{"compound": "tetragonal HgCdTe2", "space_group": "P-4m2, tetragonal", "method": "DFT-PBEsol", "bulk modulus [GPa]": 42}
{"compound": "trigonal MoWSe3S", "space_group": "P3m1, trigonal", "method": "r²SCAN+D3(BJ)", "bulk modulus [GPa]": 55}
{"compound": "cubic RhRu3", "space_group": "Pm-3m, cubic", "method": "PET-OMAD-S (machine-learned potential)", "bulk modulus [GPa]": 310}
{"compound": "triclinic SnZrTiSiO8", "space_group": "P-1, triclinic", "method": "rigid-ion Morse (force field)", "bulk modulus [GPa]": 252}
{"compound": "hexagonal WO3", "space_group": "P6/mmm", "method": "DFT-PBE", "bulk modulus [GPa]": 178, "measured": "WO3 (P21/c): bulk modulus = 27 GPa"}
{"compound": "RuCoGaAl", "space_group": "P4mm", "method": "SevenNet-0 (machine-learned potential)", "bulk modulus [GPa]": 198}
{"compound": "monoclinic Sc2YN3", "space_group": "C2/c, monoclinic", "method": "PET-MAD-S 1.6 (machine-learned potential)", "bulk modulus [GPa]": 170}
{"compound": "tetragonal AlScN2", "space_group": "P4/mmm, tetragonal", "method": "DFT-PBE", "bulk modulus [GPa]": 213}